At the HSE06 + spin-orbit coupling level, valence-band holes in orthorhombic Y₂SeS₂ (Immm) shows a thermopower at 600 K for a doping level of 1e+18 cm⁻³ of 658 μV K⁻¹, a thermopower at 600 K for a doping level of 1e+19 cm⁻³ of 460 μV K⁻¹, a thermopower at 600 K for a doping level of 1e+20 cm⁻³ of 268 μV K⁻¹ and a thermopower at 600 K for a doping level of 1e+21 cm⁻³ of 114 μV K⁻¹.

According to r²SCAN, rhombohedral Gd₇O₁₂ (R3̄) (calculated at 300 K) has a 50% quantile of the κ_L-weighted phonon frequency distribution of 50 cm⁻¹ and a 90% quantile of the κ_L-weighted phonon frequency distribution of 120 cm⁻¹.

At the r²SCAN level, tetragonal PtSnO₄ (I4₁md) (calculated at 600 K) shows a 50% quantile of the κ_L-weighted phonon frequency distribution of 84 cm⁻¹ and a 90% quantile of the κ_L-weighted phonon frequency distribution of 186 cm⁻¹.

At the r²SCAN level, monoclinic TiRhSn (Cm) (remark: signs depend on the cell's orientation) shows a piezoelectric stress coefficient e31 of 0.44 C m⁻², a piezoelectric stress coefficient e32 of 0.80 C m⁻², a piezoelectric stress coefficient e33 of -0.31 C m⁻² and a piezoelectric stress coefficient e35 of -0.17 C m⁻².

At the r²SCAN level, orthorhombic Sc₃O₂F₅ (Pnma) (calculated at 300 K) shows a lattice contribution to the thermal conductivity of 4.4 W/m-K, an isotopically pure κ_ph of 4.5 W/m-K, a lattice thermal conductivity of a polycrystal with 100 nm grains of 3.8 W/m-K, a lattice thermal diffusivity of 1.4 mm²/s, an isochoric heat capacity per unit volume of 3.09 MJ/(m³ K) and a heat-capacity-weighted mean anharmonic linewidth relative to frequency (%) of 2.2.

At the r2SCAN + spin-orbit coupling level, valence-band holes in monoclinic SbPO₄ (P2₁/m) shows a thermopower at 600 K for a doping level of 1e+18 cm⁻³ of 670 μV K⁻¹, a thermopower at 600 K for a doping level of 1e+19 cm⁻³ of 473 μV K⁻¹, a thermopower at 600 K for a doping level of 1e+20 cm⁻³ of 280 μV K⁻¹ and a thermopower at 600 K for a doping level of 1e+21 cm⁻³ of 124 μV K⁻¹.

At the r2SCAN + spin-orbit coupling level, conduction-band electrons in cubic ordered Mg₀.₂₅Hg₀.₇₅S (P4̄3m) (remark: The undoped crystal's own electrons and holes change the coefficient by 10 μV/K or more up to 10¹⁸ per cm³ at 900 K, and the second set's often at heavier doping and lower temperature too. Those values hang on the gap, and on giving electrons and holes the same relaxation time. r2SCAN usually makes a gap too narrow. HSE06 gives these bands a gap of 1.36 eV) shows a thermopower at 600 K for a doping level of 1e+18 cm⁻³ of -312 μV K⁻¹, a thermopower at 600 K for a doping level of 1e+19 cm⁻³ of -140 μV K⁻¹ and a thermopower at 600 K for a doping level of 1e+20 cm⁻³ of -47 μV K⁻¹.

According to r2SCAN+rVV10, CsDyCdTe3 (Cmcm) (at 300 K) has a median group speed of heat-carrying modes in the direction of best heat conduction of 1.1 km s⁻¹ and a τ_median of heat carriers along the axis of largest κ of 12 ps.

According to r2SCAN + spin-orbit coupling, orthorhombic Ga₂Se₃ (remark: The undoped crystal's own electrons and holes change the coefficient by 10 μV/K or more up to 10¹⁸ per cm³ at 900 K, and the second set's often at heavier doping and lower temperature too. Those values hang on the gap, and on giving electrons and holes the same relaxation time. r2SCAN usually makes a gap too narrow. HSE06 gives these bands a gap of 1.61 eV) has an undoped electrical conductivity over relaxation time at 600 K of 0.00011 ×10¹⁸ per Ω m s and an undoped electrical conductivity over relaxation time at 900 K of 0.0072 ×10¹⁸ per Ω m s.

According to r²SCAN, tetragonal Cu₂GaAlSe₄ (I4̄2m) has an elastic tensor component C11 of 97.8 GPa, an elastic tensor component C12 of 60.9 GPa, an elastic tensor component C13 of 58.0 GPa, an elastic tensor component C33 of 97.7 GPa, an elastic tensor component C44 of 42.2 GPa and an elastic tensor component C66 of 44.6 GPa.

At the r2SCAN+U level, rhombohedral Ba₂NiTeO₆ (R3̄m) (remark: has imaginary modes) shows a largest imaginary phonon frequency of -22 cm⁻¹, a highest phonon frequency ω_max of 750 cm⁻¹ and a highest zone-centre LO frequency of 746 cm⁻¹.

According to r2SCAN+rVV10, tetragonal Y₂Ti₂O₅Te₂ (I4/mmm) (calculated at 300 K) (remark: metallic, and in good metals electrons carry most of the heat; the lattice part leaves out scattering by electrons, so may be too high) has a lattice thermal conductivity κ_L of an individual 100 nm crystallite along the a axis of 5.8 W/m-K, a b-axis κ_ph within one 100 nm crystallite of 5.8 W/m-K and a c-axis κ_ph within one 100 nm crystallite of 0.59 W/m-K.